crystal  system  functional  theoretical band-gap energy [eV]
NbMnCoGa  (110) thin film, roughly 10 Å in thickness, outermost Co sites occupied by Ni  GGA-PBEsol  0.0